DFT results

| Compound | Space group | Case | Theory | Holes' deformation potential [eV] |
|---|---|---|---|---|
| BaTlBi | P3m1 | temperature: 300, bands: hse06, carriers: holes, doping: 19 | strained cells' levels (r²SCAN, without spin-orbit coupling) | 1.1 |
| orthorhombic Cd2ZnAs6 | F222 | temperature: 900, bands: hse06, carriers: holes, doping: 19 | strained cells' levels (r²SCAN, without spin-orbit coupling) | 0.5 |
| monoclinic CuCdAlTe3 | Cm | - | strained cells' levels (r²SCAN, without spin-orbit coupling) | 2.0 |
| rhombohedral AgScS2 | R-3m | temperature: 600, bands: hse06, carriers: holes, doping: 19 | strained cells' levels (r²SCAN, without spin-orbit coupling) | 2.0 |
| tetragonal Cu2MgO4 | I4_1/amd | - | strained cells' levels (r²SCAN, without spin-orbit coupling) | 0.9 |
| SnWO4 | Pnna | - | strained cells' levels (r²SCAN, without spin-orbit coupling) | 2.9 |
| ilmenite-type CuVO3 | R-3 | - | strained cells' levels (r²SCAN, without spin-orbit coupling) | 1.7 |
| cubic Au3TaTe4 | P-43m | temperature: 600, bands: hse06, carriers: holes, doping: 19 | strained cells' levels (r²SCAN, without spin-orbit coupling) | 1.5 |
| rhombohedral KTlBi2Te4 | R-3m | temperature: 600, bands: hse06, carriers: holes, doping: 19 | strained cells' levels (r²SCAN, without spin-orbit coupling) | 2.6 |
| triclinic LiMoO2 | P-1 | temperature: 900, bands: hse06, carriers: holes, doping: 19 | strained cells' levels (r²SCAN, without spin-orbit coupling) | 2.6 |
| tetragonal Cu4GeO4 | I-4m2 | temperature: 300, bands: hse06, carriers: holes, doping: 19 | strained cells' levels (r²SCAN, without spin-orbit coupling) | 2.0 |
| monoclinic AgCuSiTe3 | Cc | temperature: 300, bands: hse06, carriers: holes, doping: 19 | strained cells' levels (r²SCAN, without spin-orbit coupling) | 2.5 |
| cubic Li3Ti4Ir4CuSi4 | P-43m | temperature: 900, bands: hse06, carriers: holes, doping: 19 | strained cells' levels (r²SCAN, without spin-orbit coupling) | 1.0 |
| hexagonal HfI2 | P6_3/mmc | temperature: 600, bands: hse06, carriers: holes, doping: 19 | strained cells' levels (r²SCAN, without spin-orbit coupling) | 1.1 |
| monoclinic CuAuGa2Te4 | Pc | temperature: 900, bands: hse06, carriers: holes, doping: 19 | strained cells' levels (r²SCAN, without spin-orbit coupling) | 2.5 |
| rhombohedral ScInS2 | R-3m | temperature: 600, bands: hse06, carriers: holes, doping: 19 | strained cells' levels (r²SCAN, without spin-orbit coupling) | 3.2 |